Calculated properties

With PBEsol, we obtain for Al1 Ga1 In1 O6 Sc1 in Cm a formation energy referenced to the Cm phases of Sc2InAlO6 and Ga2InAlO6 of -53.15 meV atom⁻¹.